magnesium zinc arsenide (Mg2ZnAs2) (space group Ibam) by DFT (r2SCAN) -> volume 20 Å³ per atom
lanthanum nickel silicide (LaNi4Si) (space group Cmmm) by SevenNet-l3i5 (machine-learned potential) -> energy of formation -0.6 eV per atom